Q: What does r2SCAN meta-GGA give for CaTl2SiSe4 in I-42m, #121?
A: The formation energy is -1.0 eV per atom.

Task: estimate the HSE06 hybrid DFT result for ordered Hf2Ge0.5Si0.5 in I422, #97 (remark: doubtful: it includes the strain energy of another functional's geometry).
Answer: formation energy -0.8 eV per atom

Q: What does r2SCAN+D3(BJ) give for ordered HfS1.5Te0.5 in P3m1, #156?
A: The formation energy is -1.6 eV per atom.

Q: What does r2SCAN meta-GGA give for Ti2IrAg in P4/mmm?
A: The formation energy is -0.4 eV per atom.

Task: estimate the RPA@r2SCAN result for intermetallic HfFeCoGa in F-43m, #216.
Answer: formation energy -0.4 eV per atom

Q: What does HSE06 hybrid DFT give for BaSr4N2O2 in C2/m?
A: The formation energy is -1.3 eV per atom.

Q: What does HSE06 hybrid DFT give for CsRb3AuICl2 in Pm, #6?
A: The formation energy is -1.5 eV per atom.

Q: What does HSE06 hybrid DFT give for Ti3Ir2NiSi3 in P-62m (remark: doubtful: it includes the strain energy of another functional's geometry)?
A: The formation energy is -0.9 eV per atom.

Task: estimate the MS2 result for CsTlIn2I4 in P2/m (remark: doubtful: it includes the strain energy of another functional's geometry).
Answer: formation energy -0.8 eV per atom

Task: estimate the r2SCAN meta-GGA result for ZrMo2AlN4 in P3m1.
Answer: formation energy -0.8 eV per atom

Q: What does GGA-PBEsol give for the rubidium silver calcium hydride RbAgCaH4 in I4mm, #107?
A: The formation energy is 0.0 eV per atom.

Q: What does r2SCAN meta-GGA give for MgCdGe2As4 in I-4?
A: The formation energy is -0.3 eV per atom.